| formula | space group | functional | mass per unit volume [g/cm^3] | E_hull (compound itself excluded from the hull) [meV/atom] | Fermi-level density of states [per eV per atom] |
|---|---|---|---|---|---|
| Ho5Pt2Te2 | Cmcm | r2SCAN | 10.39 | 52 | 0.76 |